formula	symmetry	theory	remark	result	observed
orthorhombic Cr₂AsP	Pmmn, No. 59	r2SCAN	-	maximum local moment m_max 2.66 Bohr magnetons; absolute spin polarisation at the Fermi level 0.00 %	-
trigonal NaLi₁₂Ni₄CuN₆	P3̄m1, No. 164	r2SCAN	-	maximum local moment m_max 0.67 Bohr magnetons; magnetic polarization J 0.00 T; energy by which FM order is favored over the best competing order -26 meV per magnetic atom	-
monoclinic TcPd₅	C2/m, No. 12	r2SCAN	-	maximum local moment m_max 1.94 Bohr magnetons; magnetic polarization J 0.00 T; absolute spin polarisation at the Fermi level 0.00 %; energy by which FM order is favored over the best competing order -97 meV per magnetic atom	-
L12 Fe₃Al	-	r2SCAN	-	maximum local moment m_max 2.58 Bohr magnetons; magnetic polarization J 1.74 T; absolute spin polarisation at the Fermi level 47 %; energy by which FM order is favored over the best competing order 136 meV per magnetic atom	Fe3Al (DO3, Fm-3m): ordered moment 2.16 μB (for Fe, 298 K, Fe_II site (8 Fe neighbours), spin moment, neutron diffraction); Fe3Al (phase not stated): saturation magnetisation 1.4 T (13 wt% Al)
monoclinic Mn₂Au₃Si	P2₁/m, No. 11	r2SCAN	-	maximum local moment m_max 4.24 Bohr magnetons; magnetic polarization J 0.00 T; absolute spin polarisation at the Fermi level 5 %; energy by which FM order is favored over the best competing order -88 meV per magnetic atom	-
CaCu3O4	Cmmm	r2SCAN+U+rVV10	-	maximum local moment m_max 0.63 Bohr magnetons; magnetic polarization J 0.00 T; energy by which FM order is favored over the best competing order -150 meV per magnetic atom	-
monoclinic CoBi₃	P2₁/c, No. 14	r2SCAN+rVV10	-	maximum local moment m_max 0.61 Bohr magnetons; magnetic polarization J 0.00 T; absolute spin polarisation at the Fermi level 0.00 %; energy by which FM order is favored over the best competing order -5 meV per magnetic atom	-
trigonal Cu₂Co₃O₅	P3m1, No. 156	r2SCAN+U	-	maximum local moment m_max 2.33 Bohr magnetons; magnetic polarization J 0.00 T; energy by which FM order is favored over the best competing order -129 meV per magnetic atom	-
Ca3RuCu2	P21/m	r2SCAN	-	maximum local moment m_max 0.10 Bohr magnetons; magnetic polarization J 0.00 T; absolute spin polarisation at the Fermi level 1 %; energy by which FM order is favored over the best competing order 31 meV per magnetic atom	-
Mn2MoF7	C2221	r2SCAN+U	-	maximum local moment m_max 4.26 Bohr magnetons; magnetic polarization J 0.00 T; energy by which FM order is favored over the best competing order -15 meV per magnetic atom	-
ScZr3Cr8Al6C6	Cm	r2SCAN	-	maximum local moment m_max 1.37 Bohr magnetons; magnetic polarization J 0.00 T; absolute spin polarisation at the Fermi level 5 %; energy by which FM order is favored over the best competing order -53 meV per magnetic atom	-
trigonal Hf₃V₈Cr	P3m1, No. 156	r2SCAN	-	maximum local moment m_max 2.09 Bohr magnetons; magnetic polarization J 0.26 T; absolute spin polarisation at the Fermi level 20 %	-
Ba2Sm2Mn4O11	Ibam	r2SCAN	4f moments left out	maximum local moment m_max 3.15 Bohr magnetons; magnetic polarization J 0.00 T; energy by which FM order is favored over the best competing order -33 meV per magnetic atom	-
monoclinic NbNi₃Se₅	P2₁/m, No. 11	r2SCAN+rVV10	-	maximum local moment m_max 0.76 Bohr magnetons; magnetic polarization J 0.00 T; absolute spin polarisation at the Fermi level 0.00 %; energy by which FM order is favored over the best competing order -7 meV per magnetic atom	-
Ho2Mn2Fe2Ge2CN	C2/m	r2SCAN	4f moments left out	maximum local moment m_max 2.73 Bohr magnetons; magnetic polarization J 0.00 T; absolute spin polarisation at the Fermi level 0.00 %; energy by which FM order is favored over the best competing order -148 meV per magnetic atom	-
trigonal Ni₂Pd₃	P3̄m1, No. 164	r2SCAN	-	maximum local moment m_max 1.11 Bohr magnetons; magnetic polarization J 0.00 T; absolute spin polarisation at the Fermi level 0.00 %; energy by which FM order is favored over the best competing order -6 meV per magnetic atom	-